First-principles data

| Formula | Symmetry | System | Theory | Remark | Surface energy [J/m2] |
|---|---|---|---|---|---|
| (11-20) CdGa₂HfO₆ surface | P-3m1, no. 164 | 6.8 Å thick layer | r2SCAN+D3(BJ)-ATM | - | 1.09 |
| BaGaAlTe4 | P4/nbm | (100) surface, 16.8 Å film | DFT-LDA | doubtful: it includes the strain energy of another functional's geometry | 0.34 |
| (10-11) InSnBr₃ surface | R-3, no. 148 | 12.8 Å thick layer | MACE-MPA-0 (machine-learned potential) | - | 0.11 |
| SrCu4Ga4 | I4/m | (100) surface, 8.3 Å film | HSE06 hybrid DFT | doubtful: it includes the strain energy of another functional's geometry | 0.95 |
| (100) CaPd₄In₂ surface | P4₂/mnm, no. 136 | 7.8 Å thick layer | HSE06 hybrid DFT | doubtful: it includes the strain energy of another functional's geometry | 1.08 |
| AgCd2AlSe4 | I-42m | (100) surface, 6.0 Å film | r2SCAN meta-GGA | - | 0.57 |
| (010) Ca₂CuGe₂ surface | C2/m, no. 12 | 6.5 Å thick layer | PET-OMAD-S (machine-learned potential) | - | 1.03 |
| (100) BaAu₂GaAl surface | P4/nmm, no. 129 | 9.2 Å thick layer | DFT (PBEsol) | - | 0.84 |